According to PET-OMat-S (machine-learned potential), monoclinic Ca2WTiO6 (C2/m, #12) has a lowest optical phonon at the zone centre (negative if imaginary) of -326.8 cm⁻¹.
At the rVV10 level, orthorhombic tribromofluoromethane (Pnma, #62) (4.5 GPa) shows a lowest optical phonon at the zone centre (negative if imaginary) of 35.80 cm⁻¹.
At the SevenNet-l3i5+D3(BJ) (machine-learned potential) level, orthorhombic K3SbO4 (Imm2, #44) shows a lowest optical phonon at the zone centre (negative if imaginary) of -111.4 cm⁻¹.
At the r2SCAN level, orthorhombic ReFe2Si3 (Cmmm, #65) (remark: doubtful) shows a lowest optical phonon at the zone centre (negative if imaginary) of 155.0 cm⁻¹.
At the PET-OMat-S (machine-learned potential) level, trigonal Mo3MnAl2C2 (P3m1, #156) shows a lowest optical phonon at the zone centre (negative if imaginary) of 74.43 cm⁻¹.
At the MACE-MPA-0 (machine-learned potential) level, Ca4Ir4Si3Ge (R3) shows a lowest optical phonon at the zone centre (negative if imaginary) of 40.95 cm⁻¹.
According to EAM (force field), tetragonal ZrFeNi6 (P4/mmm, #123) has a lowest optical phonon at the zone centre (negative if imaginary) of 108.6 cm⁻¹.
At the PET-OMAD-S (machine-learned potential) level, YZnPb (P63/mmc) shows a lowest optical phonon at the zone centre (negative if imaginary) of 44.89 cm⁻¹.
According to MACE-MPA-0 (machine-learned potential), tetragonal Co2AuSn (P4/mmm, #123) has a lowest optical phonon at the zone centre (negative if imaginary) of 70.25 cm⁻¹.
At the PBEsol level, monoclinic cesium tetraiodozincate (P21/m, #11) shows a lowest optical phonon at the zone centre (negative if imaginary) of 15.00 cm⁻¹.
At the r2SCAN+D3(BJ) level, triclinic Pb4H6Cl10Si4 (P-1, #2) shows a lowest optical phonon at the zone centre (negative if imaginary) of 23.49 cm⁻¹.
According to r2SCAN, orthorhombic Au7Cu (Fmmm, #69) has a lowest optical phonon at the zone centre (negative if imaginary) of 34.40 cm⁻¹.
According to PBEsol, ScInAl2O6 (P-3m1) has a lowest optical phonon at the zone centre (negative if imaginary) of 109.5 cm⁻¹, a mean electronic relative permittivity of 4.027, a long-wavelength refractive index (mean over directions) of 2.007 and a birefringence (extraordinary less ordinary index) of -0.068.
According to MACE-MPA-0 (machine-learned potential), triclinic BaSc2Te4O12 (P-1, #2) has a lowest optical phonon at the zone centre (negative if imaginary) of 18.76 cm⁻¹.
According to PBEsol, Sb2InSe4Cl (C2/m) has a lowest optical phonon at the zone centre (negative if imaginary) of 38.89 cm⁻¹.
According to WC, Au6InSb (I4/mmm) has a lowest optical phonon at the zone centre (negative if imaginary) of 29.47 cm⁻¹.